## Sc<sub>4</sub>Ag<sub>3</sub>Ga (Im-3m)
DFT (r2SCAN) results
ΔH<sub>f</sub>: -0.4 eV atom⁻¹

## Pr3Ni4Ga2 (C2/m)
Meep, on r2SCAN results
dense-line contrast of the mask: 94.1 %
mask's best-focus shift between two pitches: 9.5 nm

## Ag<sub>2</sub>CdSnSe<sub>2</sub>S<sub>2</sub> (C2)
DFT (r2SCAN) results
mass per unit volume: 5.29 g/cc
energy above the convex hull of competing phases: -1 meV/atom
cohesive energy per atom: 3.07 eV atom⁻¹

## Rb<sub>4</sub>Au<sub>7</sub>Sn<sub>2</sub> (R-3m)
DFT (r2SCAN) results
mass per unit volume: 8.22 g/cc
energy above the convex hull of competing phases: -24 meV/atom
cohesive energy per atom: 2.96 eV atom⁻¹
DOS at E<sub>F</sub>: 0.25 per eV per atom

## Co<sub>5</sub>Al<sub>4</sub>Ge (P4/mmm)
DFT (r2SCAN) results
volume per atom: 12 Å3/atom

## Sr<sub>2</sub>Ca(BO<sub>3</sub>)<sub>2</sub> (C2/m), (001) surface plane
DFT (r2SCAN) results
surface formation energy: 0.6 J/m²

## Li<sub>8</sub>CaZn<sub>4</sub> (I4/mmm)
DFT (r2SCAN) results
electrical resistivity due to phonon scattering at room temperature in the direction of highest conductivity (r²SCAN plus any spin-orbit coupling correction): 8.12 micro-ohm cm

## Cu<sub>2</sub>SiTe<sub>2</sub>Se (Cc), (010) surface plane
r2SCAN+rVV10 results
IP: 5.0 eV

## Ba<sub>2</sub>CaUO<sub>6</sub> (P2<sub>1</sub>/c), temperature: 300
DFT (PBEsol) results
κ<sub>lat</sub>,c (300 K, BTE, PBEsol): 1.66 W m-1 K-1

## chalcopyrite-type BeSiP<sub>2</sub>
PBEsol, with HSE06's band energies results
hole transport lifetime τ<sub>tr</sub>: 89 fs
hole mobility parallel to the c axis of a uniaxial crystal: 320 cm2/V·s
hole mobility along the highest-mobility axis (full matrix elements): 320 cm2/V·s
magnitude of the Seebeck coefficient at a hole concentration of 10¹⁸ cm⁻³ in that model: 470 μV/K
valence-band DOS mass m*<sub>DOS</sub> based on HSE06 band energies: 1.09 m0
electron mobility perpendicular to the c axis in a tetragonal, trigonal or hexagonal crystal: 560 cm2/V·s

## Mg3CdS4 (Pmn21), temperature: 900, bands: hse06, carriers: holes, doping: 19
strained cells' levels (r2SCAN, without spin-orbit coupling) results
DP constant for holes: 2.1 eV

## Na<sub>2</sub>MgHf(PO<sub>4</sub>)<sub>2</sub>(SO<sub>4</sub>) (Cc)
PBE0 results
calculated band gap E<sub>g</sub>: 7.2 eV